Simulation summary

Crystal, Space group, Case, Functional, DOS near E_F (about ±0.2 eV) [states/eV per atom], Average Fermi velocity [10⁵ m/s]
CoNiSi2, "P4/mmm, no. 123", in the RuCoSi2 lattice, r²SCAN, 0.587, 3.821